First-principles data

[DFT (r2SCAN)] Zr2Ni3CuAl2 (P3m1): calculated bandgap energy = 0.00 eV
[DFT (r2SCAN)] PuIn2MnO8 (No. 65): calculated bandgap energy = 0.49 eV
[r²SCAN+rVV10] HfNp2K3S6 (No. 12): calculated bandgap energy = 0.00 eV
[r²SCAN+rVV10] C14H11GdN2O11 (No. 2): calculated bandgap energy = 2.93 eV